First-principles data

| Compound | Symmetry | Theory | Wave-like tunneling fraction of the lattice thermal conductivity at 300 K from the Boltzmann transport equation with r2SCAN [%] | Ratio of maximum to minimum directional lattice thermal conductivity at 300 K from the Boltzmann transport equation with the r2SCAN functional | Minimum over directions of the lattice thermal conductivity (LTC) at 300 K using r²SCAN with a dispersion correction [W/m-K] | Mean fractional phonon linewidth at T = 300 K from r²SCAN Boltzmann transport calculations [%] | Directionally averaged lattice thermal conductivity κ_L at 300 K from the r2SCAN phonon BTE [W/m-K] |
|---|---|---|---|---|---|---|---|
| CaCd2Se3 | Imm2 | Boltzmann equation in r2SCAN+rVV10 | 4.65 | 1.81 | 1.61 | 2.86 | 2.08 |